First-principles data

Compound & Space group & System & Theory & Remark & Surface energy γ [J/m2] \\
\hline
AlAgSr₂ & P2₁/m, #11 & (010) face, slab thickness = 11.6 Å & HSE06 & doubtful: it includes the strain energy of another functional's geometry & 0.62 \\
TiSe₂ (titanium(IV) selenide) & Fd3̄m, #227 & (001) face, slab thickness = 5.0 Å & vdW-DF3-opt2 & - & 0.52 \\
Bi₂Mg₂Sr & C2/m, #12 & (110) face, slab thickness = 9.0 Å & LDA & doubtful: it includes the strain energy of another functional's geometry & 0.49 \\
SnIn & P6̄m2, #187 & (112̄0) face, slab thickness = 14.6 Å & rVV10 & doubtful: it includes the strain energy of another functional's geometry & 0.44 \\
Fr₃OI & P6₃/mmc, #194 & (101̄0) face, slab thickness = 21.1 Å & PET-MAD-S 1.6 (machine-learned potential) & - & 0.08 \\
Ga₅IrZr₃ & P6̄2m, #189 & (101̄0) face, slab thickness = 11.5 Å & PET-OMat-S (machine-learned potential) & - & 1.36 \\
CaPt2Ga2 & P4/nmm & (100) surface, 4.1 Å film & GGA-PBEsol & - & 1.11 \\
ordered HfAs₀.₅P₀.₅ & P6₃/mmc, #194 & (112̄0) face, slab thickness = 3.7 Å & GGA-PBEsol & - & 1.48 \\